DFT results

At the HISS level, zirconium-site cadmium in monoclinic ZrO2 (net spin 2 μB at charge +2 and 1 μB at charge +1) (remark: the same atoms are lower as another defect; the carrier changes its orbital on the way; the host also self-traps holes; such barriers missed their lab check, and real ones can be far lower) shows a Marcus capture barrier (hole capture at charge +1) of 0.04 eV.
At the HISS level, a gallium vacancy complexed with gallium-site zinc in GaN (net spin 2 μB at charge 0 and 3 μB at charge -1, in a metastable form at charge 0) (remark: the same atoms are lower as another defect; may be a broken-symmetry spin state; the spin is unsure; the carrier's state changes on the way, so the curve is extrapolated; the carrier changes its orbital on the way; such barriers missed their lab check, and real ones can be far lower) shows a Marcus capture barrier (electron capture at charge 0) of 1.15 eV.
At the r²SCAN level, substitutional gallium complexed with substitutional gold in Si (net spin 1 μB at charge +1 and 2 μB at charge 0) (remark: the spin is unsure; such barriers missed their lab check, and real ones can be far lower) shows a Marcus capture barrier (hole capture at charge 0) of 0.03 eV.
According to DD-r²SCAN, hydrogen in an interstitial position complexed with carbon-site oxygen in 4H-SiC (on the quasi-cubic site of C, net spin 0 μB at charge +1 and 1 μB at charge 0, in a metastable form at charge +1) (remark: the carrier changes its orbital on the way; such barriers missed their lab check, and real ones can be far lower) has a Marcus capture barrier (electron capture at charge +1) of 0.00 eV.